{"formula": "Rb₂ZrI₃Br₃", "sg": "R3̄m, no. 166", "case": "2:2 superlattice", "xc": "LDA", "remark": "doubtful", "hole mass (harmonic mean over directions) [m_e]": 0.582}
{"formula": "La2AgAuO4", "sg": "P2", "case": "2 + 2 superlattice", "xc": "PBEsol+D3(BJ)", "hole mass (harmonic mean over directions) [m_e]": 0.766}
{"formula": "CaSn₂S₃", "sg": "P3̄m1, no. 164", "xc": "GGA-PBEsol", "hole mass (harmonic mean over directions) [m_e]": 0.178, "shear modulus (Hill average) [GPa]": 33.63, "Young's modulus (Hill average) [GPa]": 85.31, "elastic constant C11 [GPa]": 101.6, "elastic constant C12 [GPa]": 33.14, "elastic constant C13 [GPa]": 47.40}
{"formula": "Sn2Pb2SSeTe2", "sg": "R-3m", "case": "4 + 4 superlattice", "xc": "r²SCAN", "remark": "doubtful", "hole mass (harmonic mean over directions) [m_e]": 0.090}
{"formula": "ZrSeHBr", "sg": "R3m", "xc": "rev-vdW-DF2", "hole mass (harmonic mean over directions) [m_e]": 0.781}
{"formula": "Y2H2ClI3", "sg": "P3m1", "xc": "MGGAC", "hole mass (harmonic mean over directions) [m_e]": 1.202}
{"formula": "BaCaMg₄Sb₄", "sg": "Cmme, no. 67", "case": "2:2 superlattice", "xc": "r²SCAN", "remark": "doubtful", "hole mass (harmonic mean over directions) [m_e]": 0.343}
{"formula": "Cs₂BiSbS₄", "sg": "P3m1, no. 156", "case": "3:3 superlattice", "xc": "HSE", "hole mass (harmonic mean over directions) [m_e]": 1.674}
{"formula": "K₂Au₄AsP", "sg": "C2, no. 5", "case": "3:3 superlattice", "xc": "r²SCAN", "hole mass (harmonic mean over directions) [m_e]": 0.286}
{"formula": "MgHgCd₂Se₄", "sg": "I4̄, no. 82", "case": "1:1 superlattice", "xc": "r²SCAN", "hole mass (harmonic mean over directions) [m_e]": 0.276}
{"formula": "Al₂SeSBrCl", "sg": "Pm, no. 6", "case": "1:1 superlattice", "xc": "vdW-DF", "hole mass (harmonic mean over directions) [m_e]": 1.187}
{"formula": "Hf2Fe3As2", "sg": "R3m", "xc": "vdW-DF2", "hole mass (harmonic mean over directions) [m_e]": 0.417}
{"formula": "YTaIr₂Sb₂", "sg": "Pmn2₁, no. 31", "xc": "GGA-PBEsol", "remark": "doubtful: the result may have an error that comes from the set-up or the analysis", "hole mass (harmonic mean over directions) [m_e]": 0.726}
{"formula": "Ca₂MoWO₈", "sg": "I4̄, no. 82", "case": "1:1 superlattice", "xc": "AM05", "remark": "doubtful", "hole mass (harmonic mean over directions) [m_e]": 2.141}
{"formula": "CaMg2Se3", "sg": "P-3m1", "xc": "HSE", "hole mass (harmonic mean over directions) [m_e]": 0.398}
{"formula": "B₄SbAsP₂", "sg": "Pm, no. 6", "case": "2:2 superlattice", "xc": "GGA-PBEsol", "remark": "doubtful: the gap is so narrow that the bands may be inverted", "hole mass (harmonic mean over directions) [m_e]": 0.340}
{"formula": "Sr4BiSbBr2", "sg": "P2/m", "case": "1 + 1 superlattice", "xc": "r²SCAN", "hole mass (harmonic mean over directions) [m_e]": 0.492}
{"formula": "wolframite-type MgMoO₄", "sg": "P2/c, no. 13", "xc": "r²SCAN", "remark": "doubtful", "hole mass (harmonic mean over directions) [m_e]": 2.947}
{"formula": "Na₄SiGeO₆", "sg": "Cm, no. 8", "case": "2:2 superlattice", "xc": "PBEsol+D3", "remark": "doubtful", "hole mass (harmonic mean over directions) [m_e]": 4.748}
{"formula": "Ba₂ZrTiO₆", "sg": "P4mm, no. 99", "case": "2:2 superlattice", "xc": "MS-PBEl", "remark": "doubtful", "hole mass (harmonic mean over directions) [m_e]": 1.506}
{"formula": "ordered Mg₀.₅Cd₀.₅S", "sg": "I4̄2d, no. 122", "xc": "SOGGA", "hole mass (harmonic mean over directions) [m_e]": 0.499}
{"formula": "InAlSe₃", "sg": "R3m, no. 160", "xc": "r²SCAN", "hole mass (harmonic mean over directions) [m_e]": 0.817}
{"formula": "wurtzite AlN", "xc": "GGA-PBEsol", "remark": "doubtful: two programs disagree under PBEsol", "hole mass (harmonic mean over directions) [m_e]": 0.679}
{"formula": "ZnCN2", "sg": "R-3m", "xc": "rVV10", "remark": "doubtful", "hole mass (harmonic mean over directions) [m_e]": 0.906}
{"formula": "BeMgCdSSe₂", "sg": "Pmn2₁, no. 31", "case": "2:2 superlattice", "xc": "r²SCAN", "hole mass (harmonic mean over directions) [m_e]": 0.469}
{"formula": "LiCuAl2S4", "sg": "I-4", "xc": "r²SCAN", "remark": "doubtful", "hole mass (harmonic mean over directions) [m_e]": 1.579}
{"formula": "YAgTe₂", "sg": "P3̄m1, no. 164", "xc": "optB88-vdW", "hole mass (harmonic mean over directions) [m_e]": 0.235}
{"formula": "2H-GaP", "xc": "r2SCAN-L", "hole mass (harmonic mean over directions) [m_e]": 0.286, "experimental value": "GaP (F-43m): hole mass 0.67 m_e (300 K)"}
{"formula": "ZnGa2Se4", "sg": "P-42m", "xc": "mBJ", "remark": "doubtful", "hole mass (harmonic mean over directions) [m_e]": 0.518}
{"formula": "LiNbO3-type MgTiO3", "sg": "R3c", "xc": "r²SCAN", "hole mass (harmonic mean over directions) [m_e]": 1.927}
{"formula": "LiAuS", "sg": "Cmcm, no. 63", "xc": "GGA-PBEsol", "hole mass (harmonic mean over directions) [m_e]": 0.433}
{"formula": "CsAuSeS", "sg": "Pmc2₁, no. 26", "case": "2:2 superlattice", "xc": "r²SCAN", "remark": "doubtful", "hole mass (harmonic mean over directions) [m_e]": 1.176}